Calculated properties

gas-phase dissociative electron attachment e⁻ + SiMe3(SH) → SiMe2(SH) + CH3⁻; PBE0-D3(BJ)//ωB97X-D3(BJ) (remark: not checked against measurements); thermochemical threshold at 0 K 3.79 eV
interstitial O in amorphous In-Ga oxide (In:Ga = 1:5), at a site where it rests at charge 0 as a peroxide ion, with O bonded to Ga at 1.88 Å, In at 2.13 Å, and O bonded to Ga at 1.96 Å, Ga at 1.98 Å; DD-PBE0 (remark: a learned potential made the glass; not checked against measurements, and a related check on crystals missed; a single hole may be bound too weakly; one site in one model); (0/−1) acceptor level below the conduction band 1.68 eV; (−1/−2) double acceptor level below the conduction band 1.90 eV; (0/−1) acceptor level above the valence band 2.69 eV; (−1/−2) double acceptor level above the valence band 2.48 eV
interstitial Cl in a non-crystalline In-Ga-Zn mixed oxide (In:Ga:Zn = 1:2:1 by moles of metal), at a site where it rests at charge -1 as a chloride ion, with Cl bonded to Zn at 2.31 Å, In at 2.96 Å, In at 2.99 Å, Fermi level at the conduction band minimum, against ½Cl2; HISS (remark: a learned potential made the glass; not checked against measurements; one site in one model); E^f (q = -1) -2.06 eV
phosphosilicate glass with one P to eight Si (modelled as Si32P4O74), reaction P-O + NH3 → P-NH2 + H-O of one molecule with one P-O bond, mean over 3 typical bonds; r2SCAN+rVV10 (remark: barely checked against measurements; the glass is a bond-switching model; probably about 0.2 eV too low, to judge by coupled cluster on molecules; at some sites a higher saddle may lie on the way; at some sites the H passes by way of another atom; at some sites it includes the molecule's move from another atom, where it may react more easily); activation energy Ea from the lowest-energy pre-reaction state at the bond 1.94 eV
In-Ga-Zn oxide (amorphous, 2:1:3 metal atomic ratio), O atom (bonded to 2 In and 1 Ga; 3.75 Å from the defect) at interstitial H (charge -1; as H on metal; nearest metals In at 1.7 Å, Ga at 2.6 Å, Zn at 2.7 Å, Ga at 2.8 Å and Zn at 3.1 Å); r2SCAN meta-GGA (remark: not checked against measurements; a learned potential made the glass; usually not the lowest form at this charge; includes a lasting rearrangement of the glass; without the cell's charged background, about 0.2 eV higher per unit of positive charge; with the core hole its sign may differ); initial-state ΔBE(O 1s) vs. the O mean in the defect-free film -0.22 eV; initial-state O 1s core-level shift (CLS) from the same atom's binding energy in the pristine structure 0.15 eV
fcc Ir, Sn_Ir–V_Ir center, in the lowest form on its migration path; RPBE (remark: the same calculation in PBEsol missed its lab check); algebraically smallest eigenvalue of Pij, the elastic dipole tensor (positive if the crystal expands) -3.0 eV; middle principal value of the elastic dipole tensor Pij (positive = expands the crystal) 1.0 eV; elastic dipole tensor, max. principal value (> 0 for expansion) 1.8 eV
H-covered In0.5Ga0.5P(001)-2×2, band of the bend of PH bonded to Ga, In and P (the lower in wavenumber of 2 such; one mode per cell) at the reacting site before the step PH3(g) + H* → PH2* + H2(g) (at a surface P atom; with one H on each dimer), 1.3 nm² cell; DFT (PBEsol) (remark: not checked against measurements); out-of-plane IR intensity per cell 0.0 km/mol
aq. reaction producing H2O + Ge(OH)(SiH3)2(OGeH3) from H2O2 + Ge(OH)(GeH3)(SiH3)2, undissociated molecules at 1 mol/L in pure water, no explicit solvent; ωB97M-V/C-PCM//B3LYP-D4 (remark: checked against only a few measurements); change in Gibbs energy on reaction at 25 °C -357.8 kJ/mol
the reaction Al(Me-amd)I2* → Al(Me-amd)I* + I* on Al/Sc-terminated Al3Sc(111), Me-amd: N,N'-dimethylacetamidinate; rev-vdW-DF2 (remark: this method missed its lab check); ETS relative to the gas-phase reactant -1.96 eV
gaseous SeHMe, name: hydrido(methyl)selenium; binary-encounter-Bethe (BEB) theory on Hartree-Fock orbitals with an ωB97M-V threshold (remark: not checked against measurements); electron-impact ionisation rate coefficient for Maxwellian electrons at kT = 2 eV 3.9e-16 m³/s; electron-impact ionisation rate coefficient for Maxwellian electrons at kT = 3 eV 2.6e-15 m³/s; electron-impact ionisation rate coefficient for Maxwellian electrons at kT = 5 eV 1.4e-14 m³/s; electron-impact ionisation rate coefficient for Maxwellian electrons at kT = 10 eV 6.3e-14 m³/s
Σ53 (950)[001] symmetric tilt grain boundary in bcc Ta; r2SCAN meta-GGA (remark: may depend on the cell's size); r_max of interstitial sites (site centre to nearest nucleus) 2.08 Å
one H2O molecule on free-standing monolayer 1H-MoS2 with one Mo vacancy; RPBE-D3(0) on r2SCAN+rVV10 geometries (remark: r2SCAN+rVV10 missed its lab check on the few such cases measured); E(physisorbed system) − E(clean surface) − E(free adsorbate) -0.179 eV